Computed values

Compound & Symmetry & Method & Result \\
\hline
bismuth copper selenide Bi4Cu4Se9 & Pnma, No. 62 & r2SCAN meta-GGA & volume per atom 24.4 A^3/atom \\
ScVGe & P4/nmm & r2SCAN meta-GGA & d(log moment)/d(log volume) 0.26; bulk modulus B 121 GPa \\
copper chromium hafnium sulfide Cu2Cr3HfS8 & Pmna, No. 53 & r2SCAN meta-GGA & d(log moment)/d(log volume) 0.59; bulk modulus B 93.0 GPa \\
strontium gold gallium antimonide Sr2Au3Ga4Sb & P-4m2, No. 115 & r2SCAN meta-GGA & bare plasma frequency ω_pl 4.27 eV; square root of the mean-square Fermi velocity 6.85 ×10⁵ m/s; ρλ 19.6 ×10⁻¹⁶ Ω m²; minimum plasma frequency 2.58 eV; largest principal value of ω_p 4.90 eV; ρλ product along the best axis 15.1 ×10⁻¹⁶ Ω m² \\